DFT results

Compound, Space group, Method, Result
Sr2Fe2OS2F2, I4/mmm, DFT (r2SCAN), conduction-band effective mass 32.00 m_0
ScZr₂Rh, P4mm, DFT (r2SCAN), "spectral extent of optical hyperbolicity 0.00 eV; mean ε2 over 800–2500 nm (interband only, no Drude term) 43"
Zr₂FePdCu₂In₂, P4̄m2, DFT (r2SCAN), cell volume per atom 16.7 Å^3/atom
Cu6InGe, P-6m2, DFT (r2SCAN), reflectance at a wavelength of 450 nm 53 %; reflectance at a wavelength of 550 nm 71 %; reflectance at a wavelength of 633 nm 72 %; reflectance at a wavelength of 650 nm 72 %